First-principles data

| Compound | System | Theory | Remark | BE(C 1s) − BE(C 1s, C bonded to 2 F and C in C4F6 gas) [eV] |
|---|---|---|---|---|
| hydroxylated (-111) facet of m-HfO2 bearing 2.3 terminal and 2.3 bridging OH groups plus 2.3 adsorbed H2O per nm² | C atom (in C4F5; bonded to C and F, and to O of the surface) of reacted hexafluorobutadiene (split into F (on Hf) and C4F5 (on O)), adsorbate coverage of 0.76 per nm² | HSE06 ΔSCF on r2SCAN+rVV10 geometries | not checked against measurements; other products may be lower | -2.85 |